Task: estimate the r2SCAN meta-GGA result for rhombohedral CdMgC2O6 [R-3] (constrained to the MgFeC2O6 lattice).
Answer: bulk modulus 174 GPa

Q: What does r2SCAN meta-GGA give for monoclinic VAg2NaS3Se [Cm]?
A: The bulk modulus is 14 GPa.